Simulation summary

Formula & Symmetry & System & Theory & Remark & Result \\
\hline
rutile TiO2 & P42/mnm & iridium-on-titanium substitution, charge +2, spin 3/2, about D2h symmetry, nucleus: Ti with 6 O at 1.86 to 2.06 Å, 3.06 Å from the atom with the most spin, mean of 2 alike & HSE & not checked against measurements & quadrupole coupling eQVzz/h of ⁴⁷Ti 11.1 MHz; field-gradient asymmetry η 0.89 \\
wurtzite AlN & P63mc & Ca on Al's site next to Ti on Al's site, charge -1, spin 1/2, about Cs symmetry, nucleus: Ti with 4 N at 1.90 to 2.05 Å, part of the defect and with the most spin & PBEsol on HSE06 geometries & not checked against measurements & quadrupole coupling eQVzz/h of ⁴⁷Ti 20.8 MHz \\
MgO & Fm-3m & B on Mg's site next to Ti on Mg's site, charge +1, spin 1, about C1 symmetry, nucleus: Ti with 6 O at 2.08 to 2.25 Å, part of the defect and with the most spin & DD-PBE0 on HSE06 geometries & not checked against measurements & quadrupole coupling eQVzz/h of ⁴⁷Ti -22.6 MHz \\
beta-Ga2O3 & C2/m & Ge on Ga's site next to Ti on Ga's site, charge +1, spin 1/2, on the Ga site with 4 O at a mean 1.84 Å and the Ga site with 6 O at a mean 2.00 Å, about C1 symmetry, nucleus: Ti with 6 O at 1.96 to 2.13 Å, part of the defect and with the most spin & PBEsol on HSE06 geometries & not checked against measurements & quadrupole coupling eQVzz/h of ⁴⁷Ti 18.6 MHz \\
zircon-type HfSiO4 & - & phosphorus–titanium complex (P_Si–Ti_Hf), charge -1, spin 1, about Cs symmetry, nucleus: Ti with 7 O at 2.13 to 2.46 Å, part of the defect and with the most spin & r2SCAN on HSE06 geometries & not checked against measurements; the sign means little, as η is near 1 & quadrupole coupling eQVzz/h of ⁴⁷Ti -48.3 MHz \\
monoclinic ZrO2 & P21/c & silicon–titanium complex (Si_Zr–Ti_Zr), charge -1, spin 1/2, about C1 symmetry, nucleus: Ti with 7 O at 2.01 to 2.37 Å and 1 Si at 2.84 Å, part of the defect and with the most spin & PBEsol on HSE06 geometries & not checked against measurements & quadrupole coupling eQVzz/h of ⁴⁷Ti -38.9 MHz \\
monoclinic HfO2 & P21/c & silicon–titanium complex (Si_Hf–Ti_Hf), charge +1, spin 1/2, about C1 symmetry, nucleus: Ti with 6 O at 1.81 to 2.28 Å, part of the defect, 3.16 Å from the atom with the most spin & DD-PBE0 on HSE06 geometries & not checked against measurements; a lower, rearranged state exists & quadrupole coupling eQVzz/h of ⁴⁷Ti 32.8 MHz \\
beta-Si3N4 & P63/m & carbon–titanium complex (C_Si–Ti_Si), charge -1, spin 1/2, about Cs symmetry, nucleus: Ti with 5 N at 1.93 to 2.42 Å, part of the defect and with the most spin & HSE & not checked against measurements & quadrupole coupling eQVzz/h of ⁴⁷Ti -30.7 MHz; field-gradient asymmetry η 0.49 \\